DFT results

r²SCAN predicts that SrPbMo2O8 (I-4, No. 82) (+0.8% uniaxial strain along [001]) has a cell volume per atom of 14.9 Å³/atom.
LDA (VWN) gives Pt7Sb (Fm-3m, No. 225) an average DOS within approximately ±0.2 eV of the Fermi level of 1.127 states/eV per atom.
r²SCAN+rVV10 gives Mn6Fe3Co2Ni (Cm) (+1% biaxial strain in the (001) plane) an average DOS within approximately ±0.4 eV of the Fermi level of 1.288 states/eV per atom.
TASK gives hafnium dioxide (Pca2_1, No. 29) a hole conductivity effective mass (directional harmonic mean) of 1.954 m_e.
r²SCAN predicts that cesium manganese trichloride (Pm-3m, No. 221) (+3% biaxial strain in the (001) plane, other dimensions held) has a calculated E_g of 3.75 eV.
PBEsol gives BaCo2GaAs (Cmme) (no spin) a calculated E_g of 0.00 eV.
SevenNet-0 (machine-learned potential) predicts that Sr2ZrNbO6 (I4/m, No. 87) has a lowest zone-center optical phonon frequency (negative if imaginary) of -51.25 1/cm.
r²SCAN predicts that Sr2PdAg (P4/mmm, No. 123) has a cell volume per atom of 27.6 Å³/atom.
DD-PBE0 gives HfAl2F8 (C2/m, No. 12) (+2% biaxial strain in the (010) plane, other dimensions held) a calculated smallest valence-to-conduction band gap at the same k-point of 5.878 eV.
PBEsol predicts that RuAgP (F-43m) has a bulk elastic modulus of 186 GPa.
HSE06 predicts that MgAu2F8 (I422, No. 97) (remark: doubtful: two programs disagree under PBEsol) has an average distance from each atom to its closest neighbor of 1.960 angstrom and an average distance from the Au site to its 4 nearest neighbors of 1.936 angstrom.
PBEsol predicts that Rb4ZnCdPbSn (Cm, No. 8) has a cell volume per atom of 39.5 Å³/atom.
SCAN gives Sn4S2OSe3Te2 (Pm) an average DOS within approximately ±0.4 eV of the Fermi level of 0.225 states/eV per atom.
PET-OMat-S (machine-learned potential) predicts that Co2AgCu3 (P4/mmm, No. 123) has a cell volume per atom of 12.6 Å³/atom.
HSE06 predicts that CaBi2O6 (P-31m, No. 162) (+1% biaxial strain in the (10-10) plane) has a cell volume per atom of 14.9 Å³/atom.
MS2 predicts that CuAu-ordered copper indium sulfide (-1% uniaxial strain along [110]) has a total energy per atom referenced to zero strain of 0.299 meV per atom and a uniaxial tensile stress (negative in compression) of -0.397 GPa.